Calculated properties

Within transition-state theory on r2SCAN+rVV10, the reaction Ru(EtCp)(NC4H4) → Ru(EtCp)* + NC4H4* (Ru(EtCp)(NC4H4) = (ethylcyclopentadienyl)(pyrrolyl)ruthenium) at a full inhibitor layer of acetylacetone (enol) (bound by Hacac → C5H7O2* + ½ H2; 2.5 per nm²) on bare (0001) face of ruthenium (lateral cell area 1.57 nm², under 10 Pa of gas) (remark: not checked against measurements; an unconfirmed saddle; the inhibitors move aside, over an unknown barrier; the top may be a constrained point on the way into the layer; with estimated vibrations) is found to have a log10 of the forward prefactor in s⁻¹ at 250 °C, with the adsorbed state as the initial state of 12.9 and a log10 of the rate constant from the adsorbed state in s⁻¹ at 250 °C of -4.2.
Within transition-state theory on r2SCAN+rVV10, the reaction [C2H3O2]* + HfCl4 → Cl* + [C2H3O2]HfCl3 at a full inhibitor layer of acetic acid (bound by AcOH + OH* → C2H3O2* + H2O; 0.7 per nm²) on methylated a-SiO2 representing SiOCH, with surface densities of 2.8 nm⁻² for Si-CH3 and 1.4 nm⁻² for OH (lateral cell area 1.45 nm², under 10 Pa of gas) (remark: not checked against measurements; one patch of a glass that a learned potential made; the slab may have a lower form; with estimated vibrations) is found to have a log10 of the forward prefactor in s⁻¹ at 250 °C, with the adsorbed state as the initial state of 11.6 and a log10 of the rate constant from the adsorbed state in s⁻¹ at 250 °C of -1.2.
The reaction AlMe2(OiPr) → AlC4H10O* + CH3* (AlMe2(OiPr) = isopropoxodimethylaluminium) at a full inhibitor layer of acetic acid (bound by AcOH → C2H3O2* + ½ H2; 7.4 per nm²) on bare (110) face of tungsten (lateral cell area 1.48 nm², under 10 Pa of gas) was studied in transition-state theory on r2SCAN+rVV10 (remark: not checked against measurements; from a constrained structure, not a true saddle; with estimated vibrations), where its log10 of the forward prefactor in s⁻¹ at 250 °C, with the adsorbed state as the initial state equals 13.1 and its log10 of the rate constant from the adsorbed state in s⁻¹ at 250 °C equals -58.6.
Within transition-state theory on r2SCAN+rVV10, the reaction Ru(dmbd)(CO)3 → Ru(dmbd)(CO)2* + CO* (Ru(dmbd)(CO)3 = tricarbonyl(2,3-dimethylbutadiene)ruthenium) at a full inhibitor layer of acetic acid (bound by AcOH → C2H3O2* + ½ H2; 6.7 per nm²) on bare Cu(111) (1.48 nm² cell, gas at 10 Pa) (remark: not checked against measurements; a higher saddle may lie on the way; a surface atom is drawn up, over an unknown barrier; from a constrained structure, not a true saddle; with estimated vibrations) is found to have a log10 of the forward prefactor in s⁻¹ at 250 °C, with the adsorbed state as the initial state of 11.1 and a log10 of the rate constant from the adsorbed state in s⁻¹ at 250 °C of -11.6.